Simulation summary

Crystal; System; Functional; Remark; Result
amorphous SiO₂ with an OH coverage of 4.1 nm⁻²; etch step (*O)3SiF + HF(g) → (*O)2SiF2 + *OH (HF breaking the Si-O back bond), Si site with initial d(Si–F) = 1.59 Å and d(Si–O) = 1.60, 1.63, 1.63 Å, 1.45 nm² supercell; HSE06-D3(BJ)//r2SCAN+rVV10; "not checked against measurements; one patch of a glass that a learned potential made; one site of one small amorphous model; the reference surface relaxed to a lower form; the surface is metastable, as it has a lower form"; adsorption energy before reaction (negative if bound) -0.59 eV
Cl/Ge(001)-(2×1); "reaction PH3(g) + Cl* → PH2* + HCl(g) (exchange with a surface group; the two bonds swap partners) at a surface Ge atom, in-plane supercell area 2.56 nm²"; ωB97M-V//r2SCAN+rVV10 with a CCSD(T) cluster correction; not checked against measurements; "adsorption energy before reaction (negative if bound) -0.17 eV; reaction energy (from the separated reactants to the separated products) 0.03 eV; reaction energy (from the separated reactants to the adsorbed products, before desorption) -0.07 eV; desorption energy of the gaseous product 0.10 eV"